Calculated properties

When the gas-phase reaction Si(NEt2)(OMe)3 → Si(NHEt)(OMe)3 + C2H4 is calculated with transition-state theory on ωB97M(2)//PBE0-D3(BJ) (remark: not checked against measurements), the log10 of the high-pressure rate constant in s⁻¹ (200 °C) is -19.0, the log10 of the high-pressure rate constant in s⁻¹ (300 °C) is -13.4 and the log10 of the high-pressure rate constant in s⁻¹ (400 °C) is -9.4.
When the reaction SiH3CH3(g) → SiH3* + CH3* (dissociative adsorption; SiH3 goes to the Si rest atom and CH3 to the Si adatom) at an adatom and the nearest rest atom (bare Si and bare Si) on clean Si(111)-2×2 with adatoms (1.54 nm² cell) is calculated with transition-state theory on HSE06-D3(BJ)//r2SCAN+rVV10 (remark: r2SCAN+rVV10 missed its lab check on barriers), the log10 of the rate of crossing the barrier in s⁻¹ (from the gas at 1 Torr, per free site, 400 °C) is -3.8, the log10 of the rate of crossing the barrier in s⁻¹ (from the gas at 1 Torr, per free site, 600 °C) is -2.5, the log10 of the rate of crossing the barrier in s⁻¹ (from the gas at 1 Torr, per free site, 800 °C) is -1.7, the log10 of the rate of crossing the barrier in s⁻¹ (from the gas at 1 Torr, per free site, 1000 °C) is -1.1, the log10 of the rate constant of crossing the barrier in s⁻¹ (from the adsorbed state, 400 °C) is 2.2 and the log10 of the rate constant of crossing the barrier in s⁻¹ (from the adsorbed state, 600 °C) is 4.1.
When the gas-phase dissociative electron attachment e⁻ + SeH(SiMe3) → SeH + SiMe3⁻ is calculated with ωB97M-V//ωB97X-D3(BJ) (remark: not checked against measurements), the thermochemical threshold energy at 0 K is 2.63 eV.
We ran ωB97M-V//ωB97X-D3(BJ) on gas-phase bond cleavage in CFClBrI⁻ yielding CFBrI + Cl⁻ (remark: not checked against measurements) and found that its dissociation energy at 0 K is 1.23 eV.
When the third transition state in the aqueous cleavage of the Si-N bond of SiF3-N(SiH3)2 (a cluster model of silicon nitride) by NH2OH (by its O) (3 further explicit waters, etchant at 1 mol/L, associative path; at this point: Si-O forms) is calculated with B3LYP-D4/C-PCM, the Si-N distance (bond to the leaving group) is 1.969 Å, the magnitude of the imaginary frequency is 70 cm-1, the Si-O distance (forming bond) is 2.672 Å and the angle between the forming bond and the bond to the leaving group is 86 degrees.
When the metathesis reaction Zn(CH3)2 + Si2H6 → ZnH(CH3) + CH3SiH2SiH3 in the gas phase is calculated with PW6B95-D3(BJ)//ωB97X-D3(BJ) (remark: not checked against measurements), the reaction enthalpy at 298 K is -10.8 kJ/mol.
We ran HSE06 on r2SCAN+rVV10 geometries on tetragonal HfO2:Si (P42/nmc, Si at 6.25% of cations) (clamped to the polar phase's (001) plane at -2% biaxial strain, in its own lowest orientation, one quasi-random Hf30Si2O64 cell) (remark: not checked against measurements; the tetragonal cell is distorted, and is tetragonal only on average) and found that its computed band gap (counting any defect levels) is 6.13 eV.
When gaseous Zr(OMe)4(NCMe) (NCMe: acetonitrile) is calculated with PBE0-D3(BJ), the dipole moment is 7.31 D, the HOMO energy is -6.83 eV, the computed HOMO-LUMO gap is 6.11 eV, the zero-point energy is 554.4 kJ/mol, the standard entropy at 298 K is 643 J/(mol K) and the harmonic wavenumber of the strongest infrared band is 1212 cm-1.
When intermetallic Ta2Be17 in R-3m (r2SCAN structure) is calculated with r2SCAN+SOC + Boltzmann transport with a constant mean free path (remark: the same calculation in r2SCAN missed its lab check), the ordinary weak-field Hall coefficient at 295 K (negative if electron-like) (field along a) is 3.89 ×10⁻¹⁰ m³/C, the ordinary weak-field Hall coefficient at 295 K (negative if electron-like) (field along c) is 0.715 ×10⁻¹⁰ m³/C and the ordinary weak-field Hall coefficient at 295 K (negative if electron-like) (averaged over directions) is 2.83 ×10⁻¹⁰ m³/C.
When the reaction cyclo[CH2CH2CH2CH2CH]* → cyclo[CH2CH2CH2CHCH]* + H* on Si-terminated ZrSi2(021) (axes c < a < b) is calculated with RPBE//rev-vdW-DF2 (remark: not checked against measurements), the reaction energy (each species adsorbed separately) is 0.26 eV.
When H_i in a-Ga-Zn-O (Ga:Zn = 1:1) (162-atom sample no. 8, Fermi level at the conduction band minimum, against ½H2) is calculated with HISS (remark: a learned potential made the glass; the activation energy is too high, to judge by measurements), the lowest formation energy plus long-range migration barrier (charge +1) is 1.15 eV.
When the reaction EtOH → OEt* + H* (by O-H scission, opening one of the surface's Si-O bonds; EtOH = ethanol) on SiOCH model surface of methylated a-SiO2 (2.8 Si-CH3/nm², 1.4 OH/nm²) (1.45 nm² cell) is calculated with optB88-vdW//r2SCAN+rVV10 (remark: not checked against measurements; one patch of a glass that a learned potential made; the slab may have a lower form), the reaction energy (from the separated reactants to the adsorbed products) is -0.80 eV.